clean Ru(0001) surface, surface Ru atom (bonded to 9 Ru, and to O and C of the adsorbate; level with the adsorbate-free surface's top heavy atom; one of 3 alike) beside intact adsorbed tricarbonyl(2,3-dimethylbutadiene)ruthenium, coverage 0.99 per nm²
functional: PBEsol ΔSCF on r²SCAN+rVV10 geometries
remark: its lab check passed, but had no case like this; at best metastable, as a reacted form is lower
Ru 3d5/2 binding energy (referenced to the Fermi level, calibrated to one measured line): 279.95 eV
Ru 3d5/2 chemical shift referenced to the substrate's own Ru 3d5/2 line: -0.04 eV